Computed values

With PBE, we obtain for Pd$_2$AgSn intermetallic (Fm$\bar{3}$m, No. 225) (remark: doubtful: it includes the strain energy of another functional's geometry) a heat of formation of -0.4 eV atom⁻¹.

Calculations on Cu6GaSn (P-3m1) (2 + 2 superlattice) with WC yield a heat of formation of 0.0 eV atom⁻¹.

Calculations on MoNbS$_2$Se$_2$ (Cm, No. 8) ((1+1) SL) with r2SCAN+D3(BJ) yield a heat of formation of -1.0 eV atom⁻¹.

Calculations on AgCuAl intermetallic (I4mm, No. 107) with PBE yield a heat of formation of -0.1 eV atom⁻¹.